Simulation summary

| Compound | Case | Functional | Remark | Result |
|---|---|---|---|---|
| splitting of SiHN(CH3)2* into N(CH3)2* + SiH* on the mixed nickel/silicon-terminated NiSi(111) surface | - | RPBE//rev-vdW-DF2 | not checked against measurements | ΔEr (each adsorbed species calculated separately) -0.66 eV |
| reaction Ru(chd)(CO)3* + O* → Ru(cyclo[CH2CHCHCHCHCH])(CO)3* + OH* on Ru(10-11) | chd: 1,3-cyclohexadiene | rev-vdW-DF2 | this method puts whole depositions too far uphill | ΔEr (each adsorbed species calculated separately) 0.08 eV |
| clean Mo(110) | reaction [C4H9S]* + Ru(tmm)(CO)3 → [C4H9S]Ru(tmm)(CO)2* + CO (Ru(tmm)(CO)3 = tricarbonyl(trimethylenemethane)ruthenium) at a full inhibitor layer of butanethiol (bound by BuSH → C4H9S* + ½ H2; 5.9 per nm²), less one molecule per cell,, lateral cell area: 1.54 nm² | r2SCAN+rVV10 | not checked against measurements | reaction energy to the adsorbed products, relative to the separated reactants -0.06 eV |
| a-SiO2 (4.1 OH/nm²) | reaction Ru(PhEt)(Et-chd) → Ru(PhEt)* + Et-chd (Ru(PhEt)(Et-chd) = (1-ethyl-1,4-cyclohexadiene)(ethylbenzene)ruthenium) at a full inhibitor layer of (dimethylamino)trimethylsilane (bound by SiMe3(NMe2) + H* → SiC3H9* + C2H7N; 2.8 per nm²), lateral cell area: 1.45 nm² | ωB97M-V//r2SCAN+rVV10 | not checked against measurements; one patch of a glass that a learned potential made; other bonds change too; the slab has a lower form | overall reaction energy, separated reactants to separated products 1.41 eV |
| reaction Rh(acac)(CO)2* + O* → Rh(CO)2* + CH3C(O)2CHC(CH3)O* on Rh(111) | acac: acetylacetonate | rev-vdW-DF2 | this method puts whole depositions too far uphill | ΔEr (each adsorbed species calculated separately) 1.10 eV |
| Si(100)-(2×1) surface with every surface dimer terminated by one F per atom | etch step (*Si)SiF3 + *Ge-F → *Si + *Ge + SiF4(g) (SiF4 leaving, with a neighbour's F; once the site has reacted with 2 F2; Ge in place of one of the site's Si neighbours), lateral cell area of 1.18 nm² | rev-vdW-DF2//r2SCAN+rVV10 | not checked against measurements | ΔE to the adsorbed final state, prior to desorption -0.51 eV |
| reaction CCN(a) → C2(a) + N(a) on δ-Ni2Si(100), Ni termination, b < a < c axis convention | - | rev-vdW-DF2 | not checked against measurements | ΔEr (each adsorbed species calculated separately) 0.11 eV |
| (100) surface of Si0.5Ge0.5 in the 2×1 reconstruction with one H at each end of every dimer | etch step (*Si)Si(OH)3 + H2O(g) + H2O(g) → *SiH + H2O(g) + Si(OH)4(g) (H2O breaking the last Si-Si back bond, with a second H2O as the proton's relay; once the site has reacted with 2 H2O), Si site with initial bond lengths Si–O 1.63, 1.64, 1.65 Å and Si–Si 2.36 Å, 2.36 Å bond cleaved, 1.22 nm² cell | HSE06-D3(BJ)//r2SCAN+rVV10 with a CCSD(T) cluster correction | not checked against measurements; may include the relief of strain in an etched pit; one random arrangement of the alloy | overall reaction energy (isolated reactants to isolated products) -1.14 eV; reaction energy from separated reactants to adsorbed products -1.89 eV; combined desorption energy of the two volatile products 0.75 eV |
| (OH + H)/AlN(10-10) (1 OH per top Al site, 1 H per top N site) | etch step *Al + *OH + HBr(g) → *Al-Br + H2O(g) (HBr turning OH into H2O), periodic slab with a lateral area of 0.93 nm² | HSE06-D3(BJ)//r2SCAN+rVV10 | not checked against measurements; the surface is metastable, as it has a lower form | overall reaction energy (isolated reactants to isolated products) -0.36 eV; reaction energy from separated reactants to adsorbed products -0.86 eV; desorption energy of the gas-phase product 0.50 eV |
| surface reaction Ti(C2H5)Cl3(ads) + H(ads) → TiCl3(ads) + C2H6(ads) on γ-TiAl(110), Al-terminated | - | RPBE//rev-vdW-DF2 | this method puts whole depositions too far uphill; may include the slab's own magnetism | ΔEr (each adsorbed species calculated separately) -0.36 eV |
| the reaction CHCHCHCHC* + O* → CCHCHCHC* + OH* on Ir(111) | - | optB88-vdW//rev-vdW-DF2 | not checked against measurements | ΔEr (each adsorbed species calculated separately) 0.05 eV |
| dissociation of adsorbed H2 into 2 adsorbed H atoms on N/Ti-terminated TiN(100) | - | optB88-vdW//rev-vdW-DF2 | not checked against measurements | ΔEr (each adsorbed species calculated separately) 0.51 eV |